DFT results

Formula & Symmetry & System & Theory & Remark & Result \\
\hline
tetragonal mercury aluminum telluride HgAl$_{2}$Te$_{4}$ & I-4, no. 82 & - & r²SCAN+rVV10 & - & mean phonon frequency (Hg) 61 cm-1; mean phonon frequency (Al) 279 cm-1; mean phonon frequency (Te) 104 cm-1 \\
Zn3O(SO4)2 & P21/m & - & hybrid DFT (HSE06) & - & electronic permittivity 2.69; refractive index 1.64; birefringence 0.018; reflectance below the gap 0.059; electronic polarisability 14.9 Å³ per formula unit \\
Mn6SbO12 & R-3 & at 600 K & r²SCAN+U & - & frequency below which heat is carried (50%) 63 cm-1; frequency below which heat is carried (90%) 214 cm-1 \\
orthorhombic calcium bismuth oxide Ca$_{3}$Bi$_{2}$O$_{7}$ & Cmc2$_{1}$, no. 36 & - & DFT (r2SCAN) & has imaginary modes; may be too low, without LO-TO splitting & highest phonon frequency 513 cm-1 \\